Computed values

CCSD(T) with measured sublimation enthalpies predicts that the reaction Ru(PhEt)(chd)(g) + 2 H2(g) → Ru(s) + C6H6(g) + 4 C2H4(g) (PhEt: ethylbenzene, chd: 1,3-cyclohexadiene) has a ΔHr at 298 K of 1.06 eV.
ωB97M-V with measured sublimation enthalpies gives the reaction 2 Al(CH3)3(g) + MoO2I2(g) → Mo(s) + 2 AlI(g) + 2 CO(g) + H2(g) + 4 CH4(g) (remark: this method missed its lab check) a ΔHr at 298 K of 0.82 eV.